monoclinic CrAs₂ (space group C2/m); rev-vdW-DF2+SOC; density of states within about 0.2 eV of the Fermi level: 0.456 states/eV per atom
YScPd (space group P-62m), (10-10) surface, 6.1 Å film; DFT (PBEsol); density of states within about 0.2 eV of the Fermi level: 1.794 states/eV per atom
tetragonal CrSi (space group P4/nmm), (101) surface, 10.3 Å film; DFT (PBEsol); density of states within about 0.2 eV of the Fermi level: 0.457 states/eV per atom
orthorhombic Ga₃V₄Ta (space group Immm), (100) surface, 8.5 Å film; r²SCAN+SOC; density of states within about 0.2 eV of the Fermi level: 0.686 states/eV per atom
hexagonal CuNiSr₂ (space group P6₃/mmc), (101̄0) surface, 7.2 Å film; DFT (PBEsol) (remark: doubtful); density of states within about 0.2 eV of the Fermi level: 0.784 states/eV per atom
rhombohedral Sn₂ZnNi₄Y (space group R3̄m), (112̄0) surface, 4.2 Å film; DFT-LDA; density of states within about 0.2 eV of the Fermi level: 0.898 states/eV per atom
rhombohedral CoIr₂Ru₂ (space group R3m), (112̄0) surface, 6.7 Å film; DFT (PBEsol); density of states within about 0.2 eV of the Fermi level: 1.356 states/eV per atom; spin polarisation near the Fermi level: -5.48 %; largest spin moment on one atom: 1.653 μB
Pd6Ge2As (space group P-62m), (10-10) surface, 11.9 Å film; r²SCAN+rVV10; density of states within about 0.2 eV of the Fermi level: 0.273 states/eV per atom
AgAuHf, (110)-oriented slab, about 8 Å thick; v2-sregTM; density of states within about 0.2 eV of the Fermi level: 0.592 states/eV per atom
tetragonal Al₂Ru₃Ti (space group P4/mmm), (110) surface, 8.5 Å film; DFT (r2SCAN); density of states within about 0.2 eV of the Fermi level: 0.661 states/eV per atom
tetragonal Pt₃Rh₂ (space group I4/mmm), (110) surface, 7.7 Å film; HISS; density of states within about 0.2 eV of the Fermi level: 0.838 states/eV per atom
tetragonal NiPtTa₄ (space group P4/mcc), (101) surface, 3.9 Å film; WC; density of states within about 0.2 eV of the Fermi level: 1.196 states/eV per atom
monoclinic AlAgSr₂ (space group P2₁/m), (010) surface, 4.7 Å film; vdW-DF3-opt2; density of states within about 0.2 eV of the Fermi level: 0.888 states/eV per atom
trigonal Ti₂TaC₃ (space group P3̄m1), (112̄0) surface, 9.2 Å film; DFT (PBEsol); density of states within about 0.2 eV of the Fermi level: 0.421 states/eV per atom
VIr5 (space group Cmmm), (100) surface, 7.6 Å film; HSE12+SOC; density of states within about 0.2 eV of the Fermi level: 0.649 states/eV per atom
tetragonal AlCuNi₂ (space group I4̄m2); hybrid DFT (HSE06); density of states within about 0.2 eV of the Fermi level: 0.307 states/eV per atom; mean Fermi velocity: 8.135 10⁵ m/s
orthorhombic Ni₂RhNb (space group Pmmn), (001) surface, 13.8 Å film; DFT-LDA; density of states within about 0.2 eV of the Fermi level: 0.695 states/eV per atom
hexagonal Mo₂CSi (space group P6̄m2), (112̄0) surface, 7.4 Å film; DFT (PBEsol); density of states within about 0.2 eV of the Fermi level: 0.568 states/eV per atom
Ta2V2C3 (space group C2/m), (001) surface, 5.0 Å film; DFT (PBEsol); density of states within about 0.2 eV of the Fermi level: 0.660 states/eV per atom
Sc3IrGa5 (space group P-62m), (10-10) surface, 5.7 Å film; DFT (PBEsol); density of states within about 0.2 eV of the Fermi level: 1.014 states/eV per atom
orthorhombic InNi₂Zr₂ (space group Cmmm); DFT-LDA; density of states within about 0.2 eV of the Fermi level: 0.733 states/eV per atom
Ti2VC (space group P63/mmc), (11-20) surface, 5.9 Å film; hybrid DFT (HSE06); density of states within about 0.2 eV of the Fermi level: 0.350 states/eV per atom
cubic InZnNiPd (space group F4̄3m), (110) surface, 10.9 Å film; DFT (r2SCAN); density of states within about 0.2 eV of the Fermi level: 0.484 states/eV per atom
TiRhPtZn (space group I-4m2); DFT (PBEsol); density of states within about 0.2 eV of the Fermi level: 0.351 states/eV per atom; mean Fermi velocity: 5.898 10⁵ m/s
TaNbW2 (space group Fm-3m), (110) surface, 9.1 Å film; hybrid DFT (HSE06); density of states within about 0.2 eV of the Fermi level: 0.685 states/eV per atom
tetragonal Ta₅Se₂ (space group I4/mmm), ultrathin sheet, 1 layer; DFT-LDA; density of states within about 0.2 eV of the Fermi level: 0.703 states/eV per atom
hexagonal InCu₃ (space group P6₃/mmc), (0001) surface, 6.4 Å film; MS-PBEl; density of states within about 0.2 eV of the Fermi level: 0.404 states/eV per atom
tetragonal Nb₂ZrN (space group P4/nmm), (101) surface, 9.4 Å film; MS-B86bl; density of states within about 0.2 eV of the Fermi level: 0.839 states/eV per atom
orthorhombic Ni₂MgH₃ (space group Cmce), (110) surface, 4.0 Å film; hybrid DFT (HSE06); density of states within about 0.2 eV of the Fermi level: 0.119 states/eV per atom
tetragonal AlGa₂Ta (space group I4/mmm), (100) surface, 11.4 Å film; HSE03; density of states within about 0.2 eV of the Fermi level: 0.307 states/eV per atom
orthorhombic Pd₂B (space group Pnnm), (110) surface, 13.8 Å film; r²SCAN+SOC; density of states within about 0.2 eV of the Fermi level: 0.280 states/eV per atom
cubic Ag₃Pt (space group Pm3̄m); optB88-vdW; density of states within about 0.2 eV of the Fermi level: 0.308 states/eV per atom; mean Fermi velocity: 9.269 10⁵ m/s